Calculated properties

## ZrSiO4 (space group I41/amd), interstitial W, in the growth that favours it most, with chemical potentials relative to the elements of 0 eV for W
r2SCAN with HSE06 band edges results
remark: a lower state may be missing; an unsure finite-size correction; not checked against measurements
energy of formation for net charge +4 with the electron chemical potential at the VBM: -6.07 eV

## MgO2Zn (space group No. 26), Ir_{Mg} center, ordered alloy, under the most favorable growth conditions for the defect, Δμ_Ir = 0 eV and Δμ_Mg = -4.52 eV relative to the elemental phases
r2SCAN with HSE06 band edges results
remark: the host itself is unstable; the chemical potentials are unsure; an unsure finite-size correction; not checked against measurements
energy of formation for net charge +3 with the electron chemical potential at the VBM: -1.78 eV